HSE06 predicts that Re on Al's site in α-Al2O3 (R-3c) (in its lowest form at each charge) (remark: the supercell may bias an open shell's anisotropy; not checked against measurements) has an ε(0/-1) − E_VBM at ΔV/V = -1.5% (hydrostatic) of 6.089 eV, an ε(0/-1) − E_VBM at ΔV/V = +1.5% (hydrostatic) of 6.011 eV, an ε(0/-1) − E_VBM at -2% biaxial (001) strain of 6.014 eV, an ε(0/-1) − E_VBM at +2% biaxial (001) strain of 5.750 eV, a CTL (0/-1) from the valence band edge at -1% strain, [100] uniaxial loading, most favourable orientation of 6.052 eV and a CTL (0/-1) from the valence band edge at +1% strain, [100] uniaxial loading, most favourable orientation of 6.008 eV.
HSE06 predicts that Mg on Zr's site next to Mg on Zr's site in monoclinic ZrO2 (P21/c) (in its lowest form at each charge) (remark: the pair may not be bound; its two charges lie on unlike sites or axes; not checked against measurements) has an ε(-2/-4) − E_VBM at ΔV/V = -1.5% (hydrostatic) of 2.042 eV, an ε(-2/-4) − E_VBM at ΔV/V = +1.5% (hydrostatic) of 1.948 eV, an ε(-2/-4) − E_VBM at -2% biaxial (001) strain of 2.151 eV, an ε(-2/-4) − E_VBM at +2% biaxial (001) strain of 1.888 eV, a defect level E(-2/-4) − Ev, uniaxially stressed along [100] to -1% strain of 2.032 eV and a defect level E(-2/-4) − Ev, uniaxially stressed along [100] to +1% strain of 1.951 eV.
HSE06 predicts that F on C's site next to Ti on Si's site in 4H-SiC (P63mc) (in its lowest form at each charge) (remark: its two charges lie on unlike sites or axes; not checked against measurements) has an ε(+1/0) − E_VBM at ΔV/V = -1.5% (hydrostatic) of 2.048 eV, an ε(+1/0) − E_VBM at ΔV/V = +1.5% (hydrostatic) of 1.945 eV, an ε(+1/0) − E_VBM at -2% biaxial (001) strain of 1.568 eV, an ε(+1/0) − E_VBM at +2% biaxial (001) strain of 2.175 eV, a CTL (+1/0) from the valence band edge at -1% strain, [100] uniaxial loading, most favourable orientation of 1.897 eV and a CTL (+1/0) from the valence band edge at +1% strain, [100] uniaxial loading, most favourable orientation of 2.023 eV.
HSE06 predicts that the Y-N pair (Y_Zr–N_O) in ordered Hf0.5Zr0.5O2 (No. 7) (ordered alloy, lowest-energy configuration for each charge state) (remark: the supercell may bias an open shell's anisotropy; not checked against measurements) has an ε(+1/0) − E_VBM at ΔV/V = -1.5% (hydrostatic) of 1.988 eV, an ε(+1/0) − E_VBM at ΔV/V = +1.5% (hydrostatic) of 2.043 eV, an ε(+1/0) − E_VBM at -2% biaxial (001) strain of 1.893 eV, an ε(+1/0) − E_VBM at +2% biaxial (001) strain of 2.120 eV, a defect level E(+1/0) − Ev, uniaxially stressed along [100] to -1% strain of 1.958 eV and a defect level E(+1/0) − Ev, uniaxially stressed along [100] to +1% strain of 2.064 eV.
HSE06 predicts that the Nb-In pair (Nb_Sn–In_Sn) in rutile tin dioxide (most stable geometry for each charge state) (remark: the supercell may bias an open shell's anisotropy; not checked against measurements) has an ε(+1/0) − E_VBM at ΔV/V = -1.5% (hydrostatic) of 0.222 eV, an ε(+1/0) − E_VBM at ΔV/V = +1.5% (hydrostatic) of 0.262 eV, an ε(+1/0) − E_VBM at -2% biaxial (001) strain of 0.223 eV, an ε(+1/0) − E_VBM at +2% biaxial (001) strain of 0.277 eV, a defect level E(+1/0) − Ev, uniaxially stressed along [100] to -1% strain of 0.243 eV and a defect level E(+1/0) − Ev, uniaxially stressed along [100] to +1% strain of 0.247 eV.
HSE06 predicts that the vacancy-Hf pair (v_O–Hf_Al) in rhombohedral lanthanum aluminate (most stable geometry for each charge state) (remark: rough, as the host's stress is far from linear; the supercell may bias an open shell's anisotropy; not checked against measurements) has an ε(0/-1) − E_VBM at ΔV/V = -1.5% (hydrostatic) of 5.208 eV, an ε(0/-1) − E_VBM at ΔV/V = +1.5% (hydrostatic) of 5.179 eV and an ε(0/-1) − E_VBM at +2% biaxial (001) strain of 5.099 eV.
HSE06 gives F on O's site next to a vacancy of O in wurtzite BeO (P63mc) (in its lowest form at each charge) (remark: its two charges lie on unlike sites or axes; not checked against measurements) an ε(0/-1) − E_VBM at ΔV/V = -1.5% (hydrostatic) of 7.434 eV, an ε(0/-1) − E_VBM at ΔV/V = +1.5% (hydrostatic) of 7.319 eV, an ε(0/-1) − E_VBM at +2% biaxial (001) strain of 7.570 eV, a CTL (0/-1) from the valence band edge at -1% strain, [100] uniaxial loading, most favourable orientation of 7.379 eV and a CTL (0/-1) from the valence band edge at +1% strain, [100] uniaxial loading, most favourable orientation of 7.461 eV.
HSE06 predicts that the vacancy-Mg pair (v_P–Mg_Ga) in zinc-blende gallium phosphide (most stable geometry for each charge state) (remark: not checked against measurements) has an ε(0/-1) − E_VBM at ΔV/V = -1.5% (hydrostatic) of 1.424 eV, an ε(0/-1) − E_VBM at ΔV/V = +1.5% (hydrostatic) of 1.514 eV, a thermodynamic transition level 0/-1 above the valence band edge for -2% biaxial strain on (001), in the most stable defect orientation of 1.190 eV, a thermodynamic transition level 0/-1 above the valence band edge for +2% biaxial strain on (001), in the most stable defect orientation of 1.348 eV, a CTL (0/-1) from the valence band edge at -1% strain, [110] uniaxial loading, most favourable orientation of 1.360 eV and a CTL (0/-1) from the valence band edge at +1% strain, [110] uniaxial loading, most favourable orientation of 1.425 eV.
HSE06 gives the Si-Li pair (Si_Ga–Li_Ga) in wurtzite gallium nitride (most stable geometry for each charge state) (remark: not checked against measurements) an ε(0/-1) − E_VBM at ΔV/V = -1.5% (hydrostatic) of 0.801 eV, an ε(0/-1) − E_VBM at ΔV/V = +1.5% (hydrostatic) of 0.855 eV, an ε(0/-1) − E_VBM at -2% biaxial (001) strain of 0.655 eV, an ε(0/-1) − E_VBM at +2% biaxial (001) strain of 0.833 eV, a CTL (0/-1) from the valence band edge at -1% strain, [100] uniaxial loading, most favourable orientation of 0.764 eV and a CTL (0/-1) from the valence band edge at +1% strain, [100] uniaxial loading, most favourable orientation of 0.819 eV.
HSE06 predicts that the Sn-C pair (Sn_Ga–C_O) in β-gallium oxide (No. 12) (most stable geometry for each charge state) (remark: its two charges lie on unlike sites or axes; not checked against measurements) has an ε(+1/-1) − E_VBM at ΔV/V = -1.5% (hydrostatic) of 3.219 eV, an ε(+1/-1) − E_VBM at ΔV/V = +1.5% (hydrostatic) of 3.128 eV, an ε(+1/-1) − E_VBM at -2% biaxial (001) strain of 3.102 eV, an ε(+1/-1) − E_VBM at +2% biaxial (001) strain of 3.134 eV, a defect level E(+1/-1) − Ev, uniaxially stressed along [100] to -1% strain of 3.147 eV and a defect level E(+1/-1) − Ev, uniaxially stressed along [100] to +1% strain of 3.196 eV.
HSE06 gives the Si-Si pair (Si_As–Si_As) in ZB gallium arsenide (most stable geometry for each charge state) (remark: the pair may not be bound) an ε(-1/-2) − E_VBM at ΔV/V = -1.5% (hydrostatic) of 0.351 eV, an ε(-1/-2) − E_VBM at ΔV/V = +1.5% (hydrostatic) of 0.335 eV, a thermodynamic transition level -1/-2 above the valence band edge for -2% biaxial strain on (001), in the most stable defect orientation of 0.356 eV, a thermodynamic transition level -1/-2 above the valence band edge for +2% biaxial strain on (001), in the most stable defect orientation of 0.239 eV, a CTL (-1/-2) from the valence band edge at -1% strain, [110] uniaxial loading, most favourable orientation of 0.342 eV and a CTL (-1/-2) from the valence band edge at +1% strain, [110] uniaxial loading, most favourable orientation of 0.322 eV.
HSE06 predicts that the Cu-Al pair (Cu_i–Al_Hf) in monoclinic hafnium oxide (most stable geometry for each charge state) (remark: the supercell may bias an open shell's anisotropy; not checked against measurements) has an ε(+1/0) − E_VBM at ΔV/V = -1.5% (hydrostatic) of 2.872 eV, an ε(+1/0) − E_VBM at ΔV/V = +1.5% (hydrostatic) of 2.861 eV, an ε(+1/0) − E_VBM at -2% biaxial (001) strain of 2.882 eV, an ε(+1/0) − E_VBM at +2% biaxial (001) strain of 2.964 eV, a defect level E(+1/0) − Ev, uniaxially stressed along [100] to -1% strain of 2.869 eV and a defect level E(+1/0) − Ev, uniaxially stressed along [100] to +1% strain of 2.864 eV.